formula	system	functional	remark	absolute IR intensity A per cell (E-field perpendicular to the surface) [km/mol]
amorphous SiO2 with a surface OH density of 4.1 nm⁻²	band of the scissor of SiH2 bonded to I and O (one mode per cell) at the reacting site after the step O-H* + SiH2I2 → O-SiH2I* + HI, computational cell 1.5 nm² in area	r2SCAN+rVV10	not checked against measurements; one small patch, and a learned potential made the glass; the product may have lower forms	27
(2×1) Si(001) with H termination everywhere else	band of the Si-Si stretch of SiH3 bonded to Si (mixed with the motion of the slab's own bonds; one mode per cell) at the reacting site after the step Si2H6(g) → SiH3* + SiH3* (at neighbouring atoms of two dimers in one row (bare Si and bare Ge)), computational cell 2.4 nm² in area	PBEsol	not checked against measurements; the product may have lower forms; less sure, as it couples to atoms that were held	0.2